DFT results

| crystal | case | functional | Si–C distance for the bond formed in the reaction, in the product [Å] | Si–H distance for the bond formed in the reaction, in the product [Å] |
|---|---|---|---|---|
| step-and-terrace 4H-SiC(0001) surface, H-covered, with a step height of one bilayer | reaction SiH4(g) + H* → SiH3* + H2(g) (exchange with a surface group; the molecule's Si atom gives one of its own H atoms to the leaving group, and takes the surface's) at a surface C atom at a step's edge, in-plane supercell area 2.62 nm² | r2SCAN+rVV10 | 1.91 | 1.47 |